{"formula": "SrCa3Pt2Pd", "sg": "R3m", "case": "R3m order with 50% unlike pairs", "xc": "HSE06", "calculated band gap [eV]": 0.0}
{"formula": "VNi", "sg": "Pm-3m, No. 221", "xc": "HSE12", "density of states within about 0.2 eV of the Fermi level [states/eV per atom]": 0.323, "spin polarisation near the Fermi level [%]": 99.98, "largest spin moment on one atom [μB]": 1.809}
{"formula": "SnS2", "sg": "R-3m, No. 166", "case": "pressurized to 4 GPa", "xc": "rev-vdW-DF2", "electron effective mass [electron masses]": 0.34}
{"formula": "ScPd2Ga4", "sg": "R-3m, No. 166", "case": "-2% axial strain in the [11-20] direction", "xc": "HSE06", "density of states within about 0.2 eV of the Fermi level [states/eV per atom]": 0.275, "energy relative to the unstrained cell [meV/atom]": 2.188, "uniaxial stress, positive in tension [GPa]": -2.175}
{"formula": "Lu2CuN3", "sg": "Immm, No. 71", "xc": "HSE06", "density of states within about 0.2 eV of the Fermi level [states/eV per atom]": 0.152}
{"formula": "Ag2MnSO6", "sg": "R3, No. 146", "xc": "LAK", "electron effective mass [electron masses]": 0.65}
{"formula": "SrCdH4F8", "sg": "F222", "xc": "PBEsol", "electron effective mass [electron masses]": 0.61}
{"formula": "Mg2Cu3SbO6", "sg": "R-3c", "case": "-0.8% biaxial strain in the (10-10) plane", "xc": "N12-SX", "calculated band gap [eV]": 2.6}
{"formula": "Hf5Mn4Cu", "sg": "P4/mmm", "xc": "HSE06", "density of states within about 0.2 eV of the Fermi level [states/eV per atom]": 0.589, "spin polarisation near the Fermi level [%]": -42.10, "largest spin moment on one atom [μB]": 3.409}
{"formula": "BeAg2GeSe4", "sg": "Aem2, No. 39", "xc": "PBEsol", "energy relative to the I-4 order [meV/atom]": 68.66}
{"formula": "Ni2Cu2Al3", "sg": "I4mm, No. 107", "xc": "r²SCAN+rVV10", "density of states within about 0.2 eV of the Fermi level [states/eV per atom]": 0.328}
{"formula": "Ga2Mg5Bi", "sg": "I4/mmm, No. 139", "case": "(001) biaxial strain, ε = +0.8%", "xc": "LDA", "density of states within about 0.2 eV of the Fermi level [states/eV per atom]": 0.405}